According to rev-vdW-DF2, an ordered monolayer of the silanetriol C6H7F9O3Si (O-H* + R-Si(OH)3 → O-Si(OH)2R* + H2O, R = 1H,1H,2H,2H-perfluorohexyl) on α-quartz SiO$_2$(0001) slab with a geminal hydroxyl coverage of 9.7 OH/nm² (3.25 molecules per nm², 2 per cell) (remark: this kind of calculation missed its lab check; such changes were mostly too negative; the silanes aren't cross-linked) has a change in work function after coating, taken as the vacuum-level step with band bending neglected of 1.03 eV. At the PBEsol level, ordered Ga-for-Al substitution (1 per 8 Al sites) in aluminum nitride (AlN) in P6$_3$mc, hexagonal (wurtzite structure, neutral Al7GaN8 cell of symmetry P3m1, in shear on (10-10) along [-12-10], other stresses relaxed) (remark: not checked against measurements; earlier instabilities weren't tested) shows a theoretical shear strength at the first true-stress peak of 17.3 GPa, a critical engineering shear strain at the stress peak of 22.5 % and a Δτ$_{ideal}$/τ$_{ideal}$(pure host) of 2.8 %. At the HSE06 (partly with r2SCAN force constants) + T-matrix and Boltzmann transport level, the B interstitial (B$_{\mathrm{i}}$) in diamond (carbon) (charge -1, no free-carrier scattering, 1e20 defects/cm³) (remark: the same calculation in r2SCAN missed its lab check on dopants that give free carriers; from a small supercell, whose images affect the defect strongly) shows a lattice contribution to thermal conductivity at 300 K including boundary scattering with L$_b$ = 20 nm of 63.8 W/m-K, a lattice contribution to thermal conductivity at 300 K including boundary scattering with L$_b$ = 100 nm of 175 W/m-K and a lattice contribution to thermal conductivity at 300 K including boundary scattering with L$_b$ = 1000 nm of 387 W/m-K. At the HSE06 on r2SCAN geometries level, an O atom (bonded to 1 In, 1 Ga and 1 Zn; 3.79 Å from the defect) at interstitial H (charge +1; as a hydroxyl; nearest metals Ga at 2.4 Å, Zn at 2.5 Å, Ga at 2.7 Å, Ga at 3.4 Å and Zn at 3.5 Å) in amorphous InGaZnO4 of low density (5.24 g/cm³) (remark: such values missed their lab check; a learned potential made the glass) shows a ¹⁷O quadrupolar coupling constant C_Q of 5.97 MHz. At the harmonic transition-state theory on optB88-vdW//rev-vdW-DF2 level, the reaction cyclo[CH(SiI)CHCHCHCH]* → cyclo[CH(Si)CHCHCHCH]* + I* on Si-terminated C54-TiSi2(111) (remark: the same calculation in rev-vdW-DF2 missed its lab check on barriers; no saddle, as the path falls straight to the products) shows a log10 of the rate constant of the forward reaction in s⁻¹ at 200 °C of 7.3, a log10 of the rate constant of the forward reaction in s⁻¹ at 300 °C of 7.8, a log10 of the rate constant of the forward reaction in s⁻¹ at 400 °C of 8.2 and a log10 of the reverse rate constant in s⁻¹ at 300 °C, per site at unit coverages of 8.6. According to RPBE//rev-vdW-DF2, the H-elimination step cyclo[C(CH$_3$)(NCH$_3$)N(CH$_3$)SiH]* → cyclo[C(CH$_3$)(NCH$_3$)N(CH$_3$)Si]* + H* on an Ir(111) slab (remark: not checked against measurements; a bond is so stretched that an adsorbate may be little more than its pieces) has a reaction energy with each species adsorbed separately of -0.72 eV. At the r2SCAN+rVV10//rev-vdW-DF2 level, CH3CH adsorbed on Si-terminated NbSi2(10-12) (remark: the same calculation in rev-vdW-DF2 missed its lab check) shows a formation energy relative to CH$_4$(g) and H$_2$(g) of 1.19 eV. According to PBEsol, a 4-atom Ta cluster on Mo(110) (unreacted with the surface) (remark: the same calculation in r2SCAN+rVV10 missed its lab check) has an energy of the heaped or upright form less the flat-lying form of 2.98 eV. At the HSE06-D3(BJ)//r2SCAN+rVV10 level, the reaction N-H* + Mo(MeCp)(CO)2(NO) → N-Mo(CO)2(NO)* + MeCpH (Mo(MeCp)(CO)2(NO) = dicarbonyl(methylcyclopentadienyl)(nitrosyl)molybdenum) on amorphous Si3N4 with 4.3 NH2 and 4.3 NH per nm² (1.16 nm² cell) (remark: r2SCAN+rVV10 missed its lab check on barriers; its edge-sharing tetrahedra may be unusually reactive; one patch of a glass that a learned potential made; the slab has a lower form) shows an energy barrier with respect to the adsorbed state of 1.48 eV and an apparent barrier (transition state vs. separated reactants) of 0.48 eV. According to r2SCAN with HSE06 band edges, the Pd interstitial (Pd$_{\mathrm{i}}$) in diamond-cubic germanium in Fd$\bar{3}$m, cubic (with the pure elements as reservoirs) (remark: an unsure finite-size correction; a lower state may be missing; not checked against measurements) has a formation energy for E$_F$ in the middle of the band gap of 1.19 eV and a preferred defect charge q with the electron chemical potential at mid-gap of 0.00 e. At the rev-vdW-DF2//r2SCAN+rVV10 level, the reaction MoCl5 → MoCl4* + Cl* at a full inhibitor layer of (dimethylamino)trimethylsilane (bound by SiMe3(NMe2) → SiC5H14N* + ½ H2; 0.9 per nm²) on clean NiSi(010) (Pnma setting, b the shortest axis) (1.13 nm² cell) (remark: not checked against measurements; an unconfirmed saddle; the slab has a lower form) shows an apparent barrier (transition state vs. separated reactants) of -3.15 eV. According to ωB97M-V/SMD//B3LYP-D4, the formation of Ga(OH)$_3$(H$_2$O) and Zn(OH)$_2$(H$_2$O)$_2$ from H$_2$O and Zn(OH)(OGa(OH)$_2$(H$_2$O))(H$_2$O)$_2$ in aqueous solution (undissociated molecules at 1 mol/L in pure water, no explicit solvent) (remark: checked against only a few measurements) has a reaction Gibbs energy Δ$_r$G at 25 °C of 63.7 kJ mol⁻¹ and an electronic energy difference ΔE$_{el}$ (products minus reactants) of 104.7 kJ mol⁻¹. According to spin-polarized r2SCAN+rVV10 on geometries relaxed without spin, an orthorhombic (Pca2_1) Hf$_{0.5}$Zr$_{0.5}$O$_2$(001) ferroelectric capacitor with Ti-terminated TiN(111) electrodes at zero bias (8 cation planes thick, ordered alloy, rock-salt TiN strained to fit the film, abrupt single-domain model, polarization counted from cubic fluorite) (remark: the same calculation in r2SCAN+rVV10 missed its lab check; includes any change in the interface's bonding) has a change in the interfacial barrier E$_C$ − E$_F$ on ferroelectric switching (P away from minus toward the electrode) of 0.30 eV. According to r2SCAN, an O atom (bonded to 3 Ga; 2.75 Å from the defect) at an O vacancy holding one H (charge -1; as H on metal; the missing O was bonded to 3 Ga; nearest metals Ga at 1.6 Å, Ga at 1.9 Å, Ga at 2.4 Å, Ga at 3.2 Å and Ga at 3.5 Å) in amorphous Ga2O3 (remark: not checked against measurements; a learned potential made the glass; metals trap two of the electrons, and in HSE06 such forms are almost never as stable as charge +1; without the cell's charged background, about 0.2 eV higher per unit of positive charge; with the core hole its sign may differ) has an initial-state oxygen 1s core-electron binding energy minus its mean value in the film without defects of -0.29 eV and an initial-state chemical shift of the O 1s XPS binding energy from the same atom's defect-free value of 0.02 eV. According to r2SCAN+rVV10, GaMe3 adsorbed on bare Rh(111) (coverage 1.01 per nm², reacted: split into GaCH3 (on Rh) and 2 × CH3 (on Rh), 2 Ga-C bonds opened) has a Σq_Bader over the original adsorbate atoms of 0.05 e and an adsorbate-induced work-function shift, Δφ of -0.93 eV. At the HSE06 on r2SCAN geometries level, an In atom (neighbours O at 2.08, 2.15, 2.15, 2.27 and 2.55 Å; nearest metal Zn at 3.13 Å; 2.15 Å from the defect) with the most spin in its sphere at an O vacancy (charge +1; the missing O was bonded to 2 In and 2 Ga; nearest metals In at 2.1 Å, Ga at 2.3 Å, In at 2.3 Å, Ga at 2.4 Å and In at 3.0 Å) in amorphous In-Ga-Zn oxide (In:Ga:Zn = 3:2:1) (remark: not checked against measurements; a learned potential made the glass; it may ionize in a larger cell; this method's Ga and In couplings were 30 to 70% too small in two measured radicals; the isotropic part lacks core polarization; this form is never the stable one in HSE06) shows a Fermi contact term for ¹¹⁵In of 3847 MHz, a principal hyperfine parameter A$_{ii}$ of ¹¹⁵In (smallest in magnitude) of 3788 MHz, an A$_{mid}$(¹¹⁵In) (hyperfine principal value of intermediate magnitude) of 3789 MHz and a ¹¹⁵In hyperfine interaction along the principal axis of strongest coupling of 3964 MHz.